[HSE06] C₂₀H₃₈N₂O₈ [P1̄, #2]: calculated band-gap energy = 6.3 eV
[HSE06] AcFePoO₆ [P3̄1c, #163]: calculated band-gap energy = 2.6 eV
[HSE06] BaMg₂Al₂N₄ [Cm, #8]: calculated band-gap energy = 3.3 eV
[r²SCAN+rVV10] H-form P₄O₁₀: calculated band-gap energy = 6.5 eV; vs measured: P4O10 (amorphous): optical gap = 8.6 eV (UV absorption edge)
[HSE06] SbAsO4 [P21/m]: calculated band-gap energy = 4.7 eV
[r²SCAN] Cs₂HoTmO₄ [P3̄m1, #164] (remark: 4f levels left out): calculated band-gap energy = 3.3 eV
[HSE06] CsK2MgBr5 [Immm]: calculated band-gap energy = 5.1 eV
[HSE06] Ba₂TaSe₂S₂ [I4/mmm, #139]: calculated band-gap energy = 0.0 eV